Computed values

trigonal Bi6TeSe5 [P3m1, No. 156]
functional: DFT (LDA)
remark: doubtful: it includes the strain energy of another functional's geometry
formation energy per atom: -0.26 eV per atom

hexagonal W3AlC2 [P63/mmc, No. 194]
functional: r2SCAN+rVV10
remark: doubtful: it includes the strain energy of another functional's geometry
formation energy per atom: 0.15 eV per atom

rhombohedral Bi2RuScO6 [R3, No. 146]
functional: MACE-MPA-0 (machine-learned potential)
formation energy per atom: -1.78 eV per atom

FeBi2SnO6 [R3]
functional: DFT (PBEsol)
formation energy per atom: -1.32 eV per atom

trigonal MgP2H8 [P-3m1, No. 164]
functional: rev-vdW-DF2
formation energy per atom: 0.43 eV per atom

BeCuO2 [I-42d]
functional: DFT (PBEsol)
formation energy per atom: -1.59 eV per atom

V2Sb3O8 [C2/c]
functional: PBE+U
formation energy per atom: -2.03 eV per atom

LaSc2BiO6 [R32]
functional: DFT (PBE)
formation energy per atom: -2.88 eV per atom

monoclinic Ga3PAs2 [Cc, No. 9]
functional: revPBE
formation energy per atom: -0.38 eV per atom

PtHgSeTe [P4/mmm]
functional: DFT (r2SCAN)
formation energy per atom: -0.04 eV per atom

orthorhombic MnCoNi6 [Pmm2, No. 25]
functional: DFT (PBE)
remark: doubtful: it includes the strain energy of another functional's geometry
formation energy per atom: -0.02 eV per atom

MgLu2S4 thiospinel
functional: PET-OMAD-S (machine-learned potential)
formation energy per atom: -1.75 eV per atom

tetragonal CuSbF2Br2 [P4mm, No. 99]
functional: DFT (LDA)
formation energy per atom: -1.27 eV per atom

orthorhombic Ag5CuSb2 [Pmm2, No. 25]
functional: PET-MAD-S 1.6 (machine-learned potential)
formation energy per atom: 0.10 eV per atom

orthorhombic Ga3AlAs3Bi [Amm2, No. 38]
functional: DFT (PBEsol)
formation energy per atom: -0.20 eV per atom

Ga2Al2SnO8 [C2/m]
functional: DFT (r2SCAN)
remark: doubtful: it includes the strain energy of another functional's geometry
formation energy per atom: -2.54 eV per atom